DFT results

[r2SCAN] GeSi4C (P3m1): DOS within ~0.4 eV of EF = 0.100 states/eV per atom
[PBE] tetragonal FeCo2Ni (P4/mmm) (remark: doubtful: it includes the strain energy of another functional's geometry): formation energy from the elements = -0.02 eV atom⁻¹
[PBE] B2 CoFe (Pm-3m) (remark: doubtful: the average over energy may be far from the value at the Fermi level itself, and can even change the other way): DOS within ~0.4 eV of EF = 0.666 states/eV per atom, spin polarization ratio near the Fermi energy = -53.88 %
[MACE-MPA-0 (machine-learned potential)] L12 LuPd3, point defect V(Pd) (q = 0), 32-atom supercell, Lu-rich conditions: defect formation energy = 0.44 eV
[PBEsol] rock salt hafnium nitride, (001) slab, film 15.9 angstroms in thickness (remark: doubtful: it includes the strain energy of another functional's geometry): E_surf = 1.82 J/m²
[PBE] chalcopyrite-type zinc germanium phosphide, (110) slab, film 3.9 angstroms in thickness: E_surf = 0.58 J/m²
[r2SCAN] KLaHf2O6 (Imm2), (100) surface, 5.9 Å film: E_vac − E_VBM = 5.52 eV
[HSEsol] tetragonal GeSiO4 (P-421m), (100) slab, film 4.3 angstroms in thickness: E_vac − E_VBM = 10.01 eV